DFT results

Within DFT (r2SCAN), Ag₅Au₂Zn₅ [C2/m, No. 12] is found to have an energy of formation of -0.09 eV/atom.
Ir₂FeSi [Cmcm, No. 63] was studied in DFT (r2SCAN), where its energy of formation equals -0.40 eV/atom.